Computed values

When H interstitial in an amorphous In-Ga mixed oxide (In:Ga = 1:2 by moles of metal) (180-atom supercell, sample 2) is calculated with r2SCAN + transition-state theory (remark: a learned potential made the glass; the activation energy is too high, to judge by measurements), the log10 of the defect diffusivity in cm²/s, charge +1, 100 °C is -18.5, the log10 of the defect diffusivity in cm²/s, charge +1, 200 °C is -14.9, the log10 of the defect diffusivity in cm²/s, charge +1, 300 °C is -12.6 and the log10 of the defect diffusivity in cm²/s, charge +1, 400 °C is -10.9. We ran HSE06 (relaxed in HSE06) + transition-state theory with r2SCAN prefactors on H interstitial in amorphous In-Ga-Zn-O (In:Ga:Zn = 1:1:2) (average over samples) (remark: a learned potential made the glass; the activation energy is too high, to judge by measurements) and found that its log10 of the defect diffusivity in cm²/s, charge +1, 100 °C is -17.9, its log10 of the defect diffusivity in cm²/s, charge +1, 200 °C is -14.4, its log10 of the defect diffusivity in cm²/s, charge +1, 300 °C is -12.2 and its log10 of the defect diffusivity in cm²/s, charge +1, 400 °C is -10.6. When V_O in a-In-Zn-O (In:Zn = 1:5) (150-atom supercell, sample 5) is calculated with HSE06 + transition-state theory with r2SCAN prefactors (remark: a learned potential made the glass; not checked against measurements; the highest saddle's energy is only estimated), the log10 of the defect diffusivity in cm²/s, charge +2, 100 °C is -18.7, the log10 of the defect diffusivity in cm²/s, charge +2, 200 °C is -14.8, the log10 of the defect diffusivity in cm²/s, charge +2, 300 °C is -12.3 and the log10 of the defect diffusivity in cm²/s, charge +2, 400 °C is -10.6. When an O vacancy in amorphous InGaZnO4 of low density (5.53 g/cm³) (168-atom sample no. 2) is calculated with HSE06 (relaxed in HSE06) + transition-state theory with r2SCAN prefactors (remark: a learned potential made the glass; not checked against measurements), the log10 of the defect diffusivity in cm²/s, charge +2, 100 °C is -23.4, the log10 of the defect diffusivity in cm²/s, charge +2, 200 °C is -18.9, the log10 of the defect diffusivity in cm²/s, charge +2, 300 °C is -16.1 and the log10 of the defect diffusivity in cm²/s, charge +2, 400 °C is -14.1. When H interstitial in an amorphous In-Zn mixed oxide (In:Zn = 1:2 by moles of metal) (156-atom supercell, sample 5) is calculated with DD-PBE0 + transition-state theory with r2SCAN prefactors (remark: a learned potential made the glass; the activation energy is too high, to judge by measurements), the log10 of the defect diffusivity in cm²/s, charge +1, 100 °C is -18.3, the log10 of the defect diffusivity in cm²/s, charge +1, 200 °C is -14.6, the log10 of the defect diffusivity in cm²/s, charge +1, 300 °C is -12.1 and the log10 of the defect diffusivity in cm²/s, charge +1, 400 °C is -10.4. We ran r2SCAN + transition-state theory on H interstitial in an amorphous Ga-Zn mixed oxide (Ga:Zn = 1:2 by moles of metal) (average over samples) (remark: a learned potential made the glass; the activation energy is too high, to judge by measurements) and found that its log10 of the defect diffusivity in cm²/s, charge +1, 100 °C is -18.7, its log10 of the defect diffusivity in cm²/s, charge +1, 200 °C is -15.0, its log10 of the defect diffusivity in cm²/s, charge +1, 300 °C is -12.7 and its log10 of the defect diffusivity in cm²/s, charge +1, 400 °C is -11.0. When V_O in a-Ga-Zn-O (Ga:Zn = 2:1) (168-atom supercell, sample 6) is calculated with HSE06 (relaxed in HSE06) + transition-state theory with r2SCAN prefactors (remark: a learned potential made the glass; not checked against measurements), the trap-limited defect diffusivity at 100 °C as log10(D in cm²/s), EF at the CBM, trapping in charge state 0 is -34.3, the trap-limited defect diffusivity at 200 °C as log10(D in cm²/s), EF at the CBM, trapping in charge state 0 is -27.0, the trap-limited defect diffusivity at 300 °C as log10(D in cm²/s), EF at the CBM, trapping in charge state 0 is -22.2 and the trap-limited defect diffusivity at 400 °C as log10(D in cm²/s), EF at the CBM, trapping in charge state 0 is -18.8. When O-vacancy defect in a-In-Ga-Zn-O of metal composition In:Ga:Zn = 1:3:2 (atomic) (168-atom supercell, sample 1) is calculated with HSE06 (relaxed in HSE06) + transition-state theory with r2SCAN prefactors (remark: a learned potential made the glass; not checked against measurements; corrected for the glass's own relaxation), the trap-limited defect diffusivity at 100 °C as log10(D in cm²/s), EF at the CBM, trapping in charge state 0 is -23.8, the trap-limited defect diffusivity at 200 °C as log10(D in cm²/s), EF at the CBM, trapping in charge state 0 is -19.1, the trap-limited defect diffusivity at 300 °C as log10(D in cm²/s), EF at the CBM, trapping in charge state 0 is -16.0 and the trap-limited defect diffusivity at 400 °C as log10(D in cm²/s), EF at the CBM, trapping in charge state 0 is -13.9. When an O vacancy in amorphous In-Ga-Zn oxide (In:Ga:Zn = 1:1:4) (156-atom sample no. 2) is calculated with HISS + transition-state theory with r2SCAN prefactors (remark: a learned potential made the glass; not checked against measurements; corrected for the glass's own relaxation), the log10 of the defect diffusivity in cm²/s, charge +2, 100 °C is -24.9, the log10 of the defect diffusivity in cm²/s, charge +2, 200 °C is -19.4, the log10 of the defect diffusivity in cm²/s, charge +2, 300 °C is -15.9 and the log10 of the defect diffusivity in cm²/s, charge +2, 400 °C is -13.3. When H interstitial in amorphous In-Ga-Zn-O (In:Ga:Zn = 2:1:2) (161-atom supercell, sample 6) is calculated with DD-PBE0 + transition-state theory with r2SCAN prefactors (remark: a learned potential made the glass; the activation energy is too high, to judge by measurements), the log10 of the defect diffusivity in cm²/s, charge +1, 100 °C is -19.7, the log10 of the defect diffusivity in cm²/s, charge +1, 200 °C is -15.9, the log10 of the defect diffusivity in cm²/s, charge +1, 300 °C is -13.4 and the log10 of the defect diffusivity in cm²/s, charge +1, 400 °C is -11.6. We ran HSE06 + transition-state theory with r2SCAN prefactors on O-vacancy defect in a-In-Ga-Zn-O of metal composition In:Ga:Zn = 2:1:1 (atomic) (171-atom supercell, sample 1) (remark: a learned potential made the glass; not checked against measurements; corrected for the glass's own relaxation) and found that its log10 of the defect diffusivity in cm²/s, charge +2, 100 °C is -20.2, its log10 of the defect diffusivity in cm²/s, charge +2, 200 °C is -16.0, its log10 of the defect diffusivity in cm²/s, charge +2, 300 °C is -13.3 and its log10 of the defect diffusivity in cm²/s, charge +2, 400 °C is -11.4. When H interstitial in amorphous In-Ga-Zn-O (In:Ga:Zn = 3:1:2) (average over samples) is calculated with r2SCAN + transition-state theory (remark: a learned potential made the glass; the activation energy is too high, to judge by measurements), the trap-limited defect diffusivity at 100 °C as log10(D in cm²/s), EF at the CBM, trapping in charge state -1 is -18.0, the trap-limited defect diffusivity at 200 °C as log10(D in cm²/s), EF at the CBM, trapping in charge state -1 is -14.5, the trap-limited defect diffusivity at 300 °C as log10(D in cm²/s), EF at the CBM, trapping in charge state -1 is -12.3 and the trap-limited defect diffusivity at 400 °C as log10(D in cm²/s), EF at the CBM, trapping in charge state -1 is -10.7. When V_O in a-Ga-Zn-O (Ga:Zn = 1:5) (150-atom supercell, sample 2) is calculated with DD-PBE0 + transition-state theory with r2SCAN prefactors (remark: a learned potential made the glass; not checked against measurements), the trap-limited defect diffusivity at 100 °C as log10(D in cm²/s), EF at the CBM, trapping in charge state 0 is -41.5, the trap-limited defect diffusivity at 200 °C as log10(D in cm²/s), EF at the CBM, trapping in charge state 0 is -33.0, the trap-limited defect diffusivity at 300 °C as log10(D in cm²/s), EF at the CBM, trapping in charge state 0 is -27.4 and the trap-limited defect diffusivity at 400 °C as log10(D in cm²/s), EF at the CBM, trapping in charge state 0 is -23.4. When H interstitial in an amorphous In-Ga mixed oxide (In:Ga = 1:5 by moles of metal) (180-atom supercell, sample 2) is calculated with HSE06 (relaxed in HSE06) + transition-state theory with r2SCAN prefactors (remark: a learned potential made the glass; the activation energy is too high, to judge by measurements), the trap-limited defect diffusivity at 100 °C as log10(D in cm²/s), EF at the CBM, trapping in charge state -1 is -19.5, the trap-limited defect diffusivity at 200 °C as log10(D in cm²/s), EF at the CBM, trapping in charge state -1 is -15.9, the trap-limited defect diffusivity at 300 °C as log10(D in cm²/s), EF at the CBM, trapping in charge state -1 is -13.5 and the trap-limited defect diffusivity at 400 °C as log10(D in cm²/s), EF at the CBM, trapping in charge state -1 is -11.9. When O-vacancy defect in a-In-Ga-Zn-O of metal composition In:Ga:Zn = 1:4:1 (atomic) (174-atom supercell, sample 4) is calculated with HSE06 (relaxed in HSE06) + transition-state theory with r2SCAN prefactors (remark: a learned potential made the glass; not checked against measurements), the log10 of the defect diffusivity in cm²/s, charge +2, 100 °C is -15.0, the log10 of the defect diffusivity in cm²/s, charge +2, 200 °C is -12.0, the log10 of the defect diffusivity in cm²/s, charge +2, 300 °C is -10.1 and the log10 of the defect diffusivity in cm²/s, charge +2, 400 °C is -8.8. We ran DD-PBE0 + transition-state theory with r2SCAN prefactors on H interstitial in an amorphous Ga-Zn mixed oxide (Ga:Zn = 5:1 by moles of metal) (average over samples) (remark: a learned potential made the glass; the activation energy is too high, to judge by measurements) and found that its trap-limited defect diffusivity at 100 °C as log10(D in cm²/s), EF at the CBM, trapping in charge state -1 is -29.2, its trap-limited defect diffusivity at 200 °C as log10(D in cm²/s), EF at the CBM, trapping in charge state -1 is -23.2, its trap-limited defect diffusivity at 300 °C as log10(D in cm²/s), EF at the CBM, trapping in charge state -1 is -19.3 and its trap-limited defect diffusivity at 400 °C as log10(D in cm²/s), EF at the CBM, trapping in charge state -1 is -16.6. When V_O in a-In-Zn-O (In:Zn = 5:1) (174-atom supercell, sample 7) is calculated with HISS + transition-state theory with r2SCAN prefactors (remark: a learned potential made the glass; not checked against measurements; the highest saddle's energy is only estimated; corrected for the glass's own relaxation), the log10 of the defect diffusivity in cm²/s, charge +2, 100 °C is -13.5, the log10 of the defect diffusivity in cm²/s, charge +2, 200 °C is -10.9, the log10 of the defect diffusivity in cm²/s, charge +2, 300 °C is -9.2 and the log10 of the defect diffusivity in cm²/s, charge +2, 400 °C is -8.0. When O-vacancy defect in a-In-Ga-Zn-O of metal composition In:Ga:Zn = 1:2:1 (atomic) (171-atom supercell, sample 3) is calculated with HSE06 (relaxed in HSE06) + transition-state theory with r2SCAN prefactors (remark: a learned potential made the glass; not checked against measurements; the highest saddle's energy is only estimated; corrected for the glass's own relaxation), the trap-limited defect diffusivity at 100 °C as log10(D in cm²/s), EF at the CBM, trapping in charge state 0 is -23.1, the trap-limited defect diffusivity at 200 °C as log10(D in cm²/s), EF at the CBM, trapping in charge state 0 is -18.6, the trap-limited defect diffusivity at 300 °C as log10(D in cm²/s), EF at the CBM, trapping in charge state 0 is -15.8 and the trap-limited defect diffusivity at 400 °C as log10(D in cm²/s), EF at the CBM, trapping in charge state 0 is -13.7. When oxygen vacancy (V_O) in a-Ga2O3 (180-atom supercell, sample 2) is calculated with HSE06 + transition-state theory with r2SCAN prefactors (remark: a learned potential made the glass; not checked against measurements), the log10 of the defect diffusivity in cm²/s, charge +2, 100 °C is -26.0, the log10 of the defect diffusivity in cm²/s, charge +2, 200 °C is -20.8, the log10 of the defect diffusivity in cm²/s, charge +2, 300 °C is -17.4 and the log10 of the defect diffusivity in cm²/s, charge +2, 400 °C is -15.2. When an O vacancy in amorphous In2O3 (180-atom sample no. 3) is calculated with r2SCAN + transition-state theory (remark: a learned potential made the glass; not checked against measurements), the log10 of the defect diffusivity in cm²/s, charge +2, 100 °C is -17.5, the log10 of the defect diffusivity in cm²/s, charge +2, 200 °C is -14.1, the log10 of the defect diffusivity in cm²/s, charge +2, 300 °C is -12.0 and the log10 of the defect diffusivity in cm²/s, charge +2, 400 °C is -10.5. We ran DD-PBE0 + transition-state theory with r2SCAN prefactors on H interstitial in amorphous In-Ga-Sn-O (In:Ga:Sn = 4:1:1) (155-atom supercell, sample 1) (remark: a learned potential made the glass; the activation energy is too high, to judge by measurements) and found that its log10 of the defect diffusivity in cm²/s, charge +1, 100 °C is -19.6, its log10 of the defect diffusivity in cm²/s, charge +1, 200 °C is -15.9, its log10 of the defect diffusivity in cm²/s, charge +1, 300 °C is -13.4 and its log10 of the defect diffusivity in cm²/s, charge +1, 400 °C is -11.7. When H interstitial in amorphous In-Ga-Zn-O (In:Ga:Zn = 4:1:1) (174-atom supercell, sample 3) is calculated with HSE06 + transition-state theory with r2SCAN prefactors (remark: a learned potential made the glass; the activation energy is too high, to judge by measurements), the log10 of the defect diffusivity in cm²/s, charge +1, 100 °C is -19.3, the log10 of the defect diffusivity in cm²/s, charge +1, 200 °C is -15.5, the log10 of the defect diffusivity in cm²/s, charge +1, 300 °C is -13.0 and the log10 of the defect diffusivity in cm²/s, charge +1, 400 °C is -11.2. When H interstitial in amorphous In-Ga-Zn-O (In:Ga:Zn = 2:2:1) (168-atom supercell, sample 2) is calculated with DD-PBE0 + transition-state theory with r2SCAN prefactors (remark: a learned potential made the glass; the activation energy is too high, to judge by measurements), the log10 of the defect diffusivity in cm²/s, charge +1, 100 °C is -20.8, the log10 of the defect diffusivity in cm²/s, charge +1, 200 °C is -16.6, the log10 of the defect diffusivity in cm²/s, charge +1, 300 °C is -13.9 and the log10 of the defect diffusivity in cm²/s, charge +1, 400 °C is -11.9. We ran HSE06 (relaxed in HSE06) + transition-state theory with r2SCAN prefactors on O-vacancy defect in a-In-Ga-Zn-O of metal composition In:Ga:Zn = 10:1:1 (atomic) (177-atom supercell, sample 5) (remark: a learned potential made the glass; not checked against measurements) and found that its log10 of the defect diffusivity in cm²/s, charge +2, 100 °C is -20.1, its log10 of the defect diffusivity in cm²/s, charge +2, 200 °C is -16.4, its log10 of the defect diffusivity in cm²/s, charge +2, 300 °C is -14.1 and its log10 of the defect diffusivity in cm²/s, charge +2, 400 °C is -12.4. When V_O in a-In-Zn-O (In:Zn = 1:1) (162-atom supercell, sample 2) is calculated with HSE06 + transition-state theory with r2SCAN prefactors (remark: a learned potential made the glass; not checked against measurements), the log10 of the defect diffusivity in cm²/s, charge +2, 100 °C is -20.3, the log10 of the defect diffusivity in cm²/s, charge +2, 200 °C is -16.6, the log10 of the defect diffusivity in cm²/s, charge +2, 300 °C is -14.2 and the log10 of the defect diffusivity in cm²/s, charge +2, 400 °C is -12.4. When O-vacancy defect in a-In-Ga-Zn-O of metal composition In:Ga:Zn = 5:1:3 (atomic) (average over samples) is calculated with DD-PBE0 + transition-state theory with r2SCAN prefactors (remark: a learned potential made the glass; not checked against measurements), the trap-limited defect diffusivity at 100 °C as log10(D in cm²/s), EF at the CBM, trapping in charge state 0 is -20.3, the trap-limited defect diffusivity at 200 °C as log10(D in cm²/s), EF at the CBM, trapping in charge state 0 is -16.3, the trap-limited defect diffusivity at 300 °C as log10(D in cm²/s), EF at the CBM, trapping in charge state 0 is -13.7 and the trap-limited defect diffusivity at 400 °C as log10(D in cm²/s), EF at the CBM, trapping in charge state 0 is -11.9. We ran HISS + transition-state theory with r2SCAN prefactors on H interstitial in amorphous In-Ga-Zn-O (In:Ga:Zn = 5:1:6) (average over samples) (remark: a learned potential made the glass; the activation energy is too high, to judge by measurements) and found that its log10 of the defect diffusivity in cm²/s, charge +1, 100 °C is -16.8, its log10 of the defect diffusivity in cm²/s, charge +1, 200 °C is -13.5, its log10 of the defect diffusivity in cm²/s, charge +1, 300 °C is -11.4 and its log10 of the defect diffusivity in cm²/s, charge +1, 400 °C is -9.9. When V_O in a-In-Ga-O (In:Ga = 1:1) (180-atom supercell, sample 7) is calculated with r2SCAN + transition-state theory (remark: a learned potential made the glass; not checked against measurements; corrected for the glass's own relaxation), the trap-limited defect diffusivity at 100 °C as log10(D in cm²/s), EF at the CBM, trapping in charge state 0 is -19.6, the trap-limited defect diffusivity at 200 °C as log10(D in cm²/s), EF at the CBM, trapping in charge state 0 is -16.0, the trap-limited defect diffusivity at 300 °C as log10(D in cm²/s), EF at the CBM, trapping in charge state 0 is -13.8 and the trap-limited defect diffusivity at 400 °C as log10(D in cm²/s), EF at the CBM, trapping in charge state 0 is -12.2. We ran HSE06 (relaxed in HSE06) + transition-state theory with r2SCAN prefactors on O-vacancy defect in a-In-Ga-Zn-O of metal composition In:Ga:Zn = 2:1:3 (atomic) (162-atom supercell, sample 5) (remark: a learned potential made the glass; not checked against measurements) and found that its log10 of the defect diffusivity in cm²/s, charge +2, 100 °C is -21.3, its log10 of the defect diffusivity in cm²/s, charge +2, 200 °C is -17.3, its log10 of the defect diffusivity in cm²/s, charge +2, 300 °C is -14.6 and its log10 of the defect diffusivity in cm²/s, charge +2, 400 °C is -12.7. When O-vacancy defect in a-In-Ga-Zn-O of metal composition In:Ga:Zn = 1:3:6 (atomic) (154-atom supercell, sample 2) is calculated with HSE06 + transition-state theory with r2SCAN prefactors (remark: a learned potential made the glass; not checked against measurements; corrected for the glass's own relaxation), the log10 of the defect diffusivity in cm²/s, charge +2, 100 °C is -25.3, the log10 of the defect diffusivity in cm²/s, charge +2, 200 °C is -20.1, the log10 of the defect diffusivity in cm²/s, charge +2, 300 °C is -16.7 and the log10 of the defect diffusivity in cm²/s, charge +2, 400 °C is -14.4. When H interstitial in amorphous In-Ga-Zn-O (In:Ga:Zn = 2:3:1) (174-atom supercell, sample 1) is calculated with HISS + transition-state theory with r2SCAN prefactors (remark: a learned potential made the glass; the activation energy is too high, to judge by measurements), the log10 of the defect diffusivity in cm²/s, charge +1, 100 °C is -18.8, the log10 of the defect diffusivity in cm²/s, charge +1, 200 °C is -14.9, the log10 of the defect diffusivity in cm²/s, charge +1, 300 °C is -12.4 and the log10 of the defect diffusivity in cm²/s, charge +1, 400 °C is -10.7. We ran r2SCAN + transition-state theory on an O vacancy in amorphous In-Ga-Zn oxide (In:Ga:Zn = 3:2:1) (174-atom sample no. 8) (remark: a learned potential made the glass; not checked against measurements) and found that its log10 of the defect diffusivity in cm²/s, charge +2, 100 °C is -19.0, its log10 of the defect diffusivity in cm²/s, charge +2, 200 °C is -15.3, its log10 of the defect diffusivity in cm²/s, charge +2, 300 °C is -12.9 and its log10 of the defect diffusivity in cm²/s, charge +2, 400 °C is -11.4.